DFT results

We ran PBEsol on r²SCAN+rVV10 geometries on rutile TiO2 with 1 Be for Ti and 1 interstitial Be in 8 formula units (lowest arrangement found, stress-free, space group P1, the ideal rutile cell's axes a ≤ b) (remark: not checked against measurements; the rutile cell is partly reconstructed) and found that its a-axis Born effective charge averaged over the Ti atoms is 5.77 e, its site-averaged b-axis Born effective charge of titanium is 5.84 e, its mean titanium Born dynamical charge along c is 6.65 e, its a-axis Born effective charge averaged over the Be atoms is 2.23 e, its site-averaged b-axis Born effective charge of beryllium is 1.68 e and its mean beryllium Born dynamical charge along c is 2.70 e.